Simulation summary

CeScSi (I4/mmm) by HSE06 → calculated E_g 0.00 eV